According to DFT-PBEsol, ordered CdS₀.₇₅Te₀.₂₅ (Cm) has a hole effective mass (harmonic mean over directions) of 0.220 m_0.
According to DFT-PBE, PNb₂VO₁₀ (Pm) (remark: doubtful) has a hole effective mass (harmonic mean over directions) of 4.640 m_0.
At the rSCAN level, copper scandium aluminum oxide (Cu₂ScAlO₄) (P-3m1) (remark: doubtful) shows a hole effective mass (harmonic mean over directions) of 1.391 m_0.
According to DFT-PBE, yttrium gallium aluminum nitride (YGa₂AlN₄) (Pm) has a hole effective mass (harmonic mean over directions) of 2.947 m_0.
According to LAK, Cs₂Pt₃S₂Se₂ (Fmm2) has a hole effective mass (harmonic mean over directions) of 0.992 m_0.
At the DFT (LDA) level, yttrium scandium indium nitride (YScInN₃) (I4mm) shows a hole effective mass (harmonic mean over directions) of 0.379 m_0.
At the DFT-PBEsol level, Cd₅ZnS₃Se₃ (P3m1) shows a hole effective mass (harmonic mean over directions) of 0.258 m_0, a G_Hill of 17.84 GPa, a VRH Young's modulus of 48.55 GPa, an elastic modulus C11 of 86.23 GPa and an elastic modulus C12 of 44.97 GPa.
According to DFT (LDA), bismuth tantalum bromide (BiTaBr₈) (P2/m) (remark: doubtful) has a hole effective mass (harmonic mean over directions) of 0.871 m_0.